## (2×1) phase of H-covered Ge(001), reaction H* + H* → H2(g) (recombinative desorption) with one atom from each of two neighbouring top atoms that aren't dimerised (GeH-H and GeH-H), 2.56 nm² cell
RPBE//r2SCAN+rVV10 results
remark: not checked against measurements
reaction energy (to the separated products): -0.29 eV
reaction energy (to the adsorbed products, before desorption): -0.31 eV
desorption energy of the gaseous product: 0.01 eV

## the gas-phase ligand exchange MoO2Cl2 + SiH3N(CH3)2 → MoO2(N(CH3)2)Cl + SiH3Cl
ωB97M-V//ωB97X-D3(BJ) results
remark: not checked against measurements
activation enthalpy at 298 K (from separated reactants, singlet path): 15.1 kJ/mol